DFT (LDA) run on Mg2CdZnO4 (P4/mmm), (001) in-plane biaxial strain of -1.5% (remark: without LO-TO splitting) finished: highest zone-center phonon = 621 cm⁻¹
DFT-PBEsol run on TaMoTe4, 2D sheet finished: density of states within about 0.2 eV of the Fermi level = 0.737 states/eV per atom
B3PW91 run on 4H diamond (carbon) (P6_3/mmc), +1.6% strain applied along the [0001] axis finished: computed smallest direct gap = 6.904 eV; vs observed: unstrained C (diamond, Fd-3m): smallest direct gap 7.3 eV
PET-OMat-S (machine-learned potential) run on La2PbSnS6 (P2_1/c), -3.6% strain applied along the [100] axis finished: energy relative to the unstrained cell = 4.919 meV/atom, uniaxial stress, positive in tension = -1.657 GPa
DFT-PBE run on SiSe2 (Pa-3) finished: density of states within about 0.4 eV of the Fermi level = 0.406 states/eV per atom
DFT-PBEsol run on Ni6GaAl (P4/mmm), -1.5% biaxial strain in the (001) plane finished: magnetic moment = 0.2 μB per atom
AM05 run on ordered Si2.5Ge0.5N4 (Cc) finished: computed band gap = 4.2 eV
DFT-r2SCAN run on SrCaSn2O6 (Pmma), Pmma configuration, 33% heteroatomic pairs finished: energy relative to the Imm2 order = 2.875 meV/atom
LAK run on FeCoNi2 (C2/m) (remark: doubtful: it includes the strain energy of another functional's geometry) finished: formation energy = 0.1 eV per atom
DFT-PBE run on ordered Ga0.6Al0.4Sb (R3m), under 1.5 GPa finished: computed smallest direct gap = 0.240 eV; vs observed: Ga0.6Al0.4Sb (alloy, F-43m): band gap 1.16 eV (300 K, cast ingot, p-type 8.6e17 to 2.8e18 cm-3, optical)
SevenNet-0 (machine-learned potential) run on Cd2ZnCl6, 2D sheet finished: lowest optical phonon at the zone centre (negative if imaginary) = 38.25 cm⁻¹
DFT-PBEsol run on In3GaAlSb5 (P1), P1 configuration, 47% heteroatomic pairs (remark: doubtful: it includes the strain energy of another functional's geometry) finished: formation energy = -0.1 eV per atom
DFT-HSE06 run on WSSe, 2D sheet, in-plane εxx = εyy = -1% (remark: doubtful) finished: electron affinity = 3.8 eV
PBE+U run on Eu2CoMoO6 (Immm) finished: formation energy = -2.5 eV per atom
DFT-PBE run on B6N5P (Cm), (001) in-plane biaxial strain of +2.4% finished: longest distance from P to its first shell of neighbours = 1.875 Å, strain normal to the (001) plane = -0.945 %
r2SCAN+rVV10 run on Ga2SeS (P-3m1) finished: volume = 23 Å³ per atom